Simulation summary

GaSF (P3m1) by HSE06+D3 (remark: doubtful: two programs disagree under rVV10) => average nearest-neighbor distance for gallium atoms 1.759 Å
AlGa3S2Te4 (P1) by r²SCAN (remark: doubtful: two programs disagree under PBEsol) => average nearest-neighbor distance for gallium atoms 2.230 Å